With r2SCAN+rVV10, we obtain for an isolated slab with 6 metal-atom layers built from bulk P21/c Hf0.5Zr0.5O2 in the (010) orientation (layered Hf/Zr ordering, 1 adsorbed H2O per face, 27 Å² surface cell) (remark: not checked against measurements) a surface stress fxx (x along the 5.11 Å cell edge, tensile > 0) of 0.26 N/m, an in-plane surface stress normal to the 5.11 Å lattice vector (positive = tensile) of 1.43 N/m and an absolute shear surface stress along the 5.11 Å lattice vector of 1.38 N/m.